Calculated properties

DFT (r2SCAN) gives ZnHfNbC [P2/m] (on the lattice of MgHfNbC) a ⟨dNN⟩ of 2.440 Å and an average Zn-site bond length (12 nearest neighbors) of 3.179 Å.
rev-vdW-DF2 gives HfSn2S2Te2Se2 [C2/m] (on the lattice of TiSn2S2Te2Se2) a ⟨dNN⟩ of 2.672 Å and an average Hf-site bond length (6 nearest neighbors) of 2.729 Å.
DFT (r2SCAN) predicts that intermetallic Pd₅AuBi₄ [No. 71] ([010], [001] shear strain component = +2.25%) has a ⟨dNN⟩ of 2.802 Å, a shortest Bi–neighbor distance in the first coordination shell of 2.790 Å and a longest center-to-vertex distance in the Bi coordination polyhedron of 3.025 Å.
DFT (r2SCAN) gives a 2D form of indium telluride InTe (in the InSe lattice) a ⟨dNN⟩ of 2.781 Å, a height difference Δz between the highest and lowest atoms of 5.842 Å and an average Te-site bond length (3 nearest neighbors) of 2.790 Å.
r2SCAN+D3(BJ) predicts that CaS₂C₂O₆F₆ [No. 148] (-2.4% (0001) biaxial strain) has a ⟨dNN⟩ of 1.449 Å, a shortest F–neighbor distance in the first coordination shell of 1.341 Å, a longest center-to-vertex distance in the F coordination polyhedron of 1.341 Å and a strain component in the direction normal to (0001) of 1.384 %.
hybrid DFT (HSE06) gives PtS [P42/m] (+2% biaxial strain in the (100) plane, other dimensions held) a ⟨dNN⟩ of 2.340 Å, a shortest Pt–neighbor distance in the first coordination shell of 2.323 Å and a longest center-to-vertex distance in the Pt coordination polyhedron of 2.388 Å.
DFT (PBEsol) predicts that intermetallic Ti₅Ir₇ [No. 164] (in the Ti₅Co₇ lattice) has a ⟨dNN⟩ of 2.447 Å and a mean first-shell distance at the Ir site of 2.540 Å.
DFT (r2SCAN) predicts that intermetallic Au₃Li₇ [No. 12] (in the Au₃Ag₇ lattice) has a ⟨dNN⟩ of 2.781 Å and an average Li-site bond length (12 nearest neighbors) of 2.914 Å.
r2SCAN+rVV10 gives the titanium molybdenum sulfide TiMo₂S₆ [No. 162] (in the TiSn₂S₆ lattice) a ⟨dNN⟩ of 2.483 Å and an average Mo-site bond length (6 nearest neighbors) of 2.483 Å.
DFT (r2SCAN) gives intermetallic AuIn₂ [No. 62] (-3% (001) biaxial strain, out-of-plane dimension fixed) a ⟨dNN⟩ of 2.786 Å, a shortest Au–neighbor distance in the first coordination shell of 2.713 Å and a longest center-to-vertex distance in the Au coordination polyhedron of 3.076 Å.
DFT (r2SCAN) gives the scandium palladium silicide Sc₂PdSi₂ [No. 12] (under uniaxial strain of +2.4% in the [001] direction, other dimensions fixed) a ⟨dNN⟩ of 2.580 Å, a shortest Pd–neighbor distance in the first coordination shell of 2.417 Å and a longest center-to-vertex distance in the Pd coordination polyhedron of 2.584 Å.
DFT (PBEsol) predicts that the rubidium indium sulfide RbInS₂ [No. 166] (in the RbRhS₂ lattice) has a ⟨dNN⟩ of 2.650 Å and an average In-site bond length (6 nearest neighbors) of 2.543 Å.
DFT (PBEsol) predicts that the gallium sulfide GaS [No. 194] (wurtzite input cell) has a ⟨dNN⟩ of 2.525 Å, a lattice parameter c of 5.068 Å and a min. NN distance for Ga of 2.525 Å.
DFT (PBEsol) gives IrPd2 [Pnma] (on the lattice of CoPd2) a ⟨dNN⟩ of 2.624 Å and an average Ir-site bond length (12 nearest neighbors) of 2.660 Å.
hybrid DFT (HSE06) gives tetragonal scheelite BiVO₄ [No. 88] (+1.6% (001) biaxial strain, out-of-plane dimension fixed) a ⟨dNN⟩ of 1.843 Å, a shortest O–neighbor distance in the first coordination shell of 1.717 Å and a longest center-to-vertex distance in the O coordination polyhedron of 1.717 Å.
DFT (r2SCAN) gives Cd4SnSe2Te3 [Imm2] (on the lattice of Pb4SnSe2Te3) a ⟨dNN⟩ of 2.835 Å and an average Cd-site bond length (6 nearest neighbors) of 3.221 Å.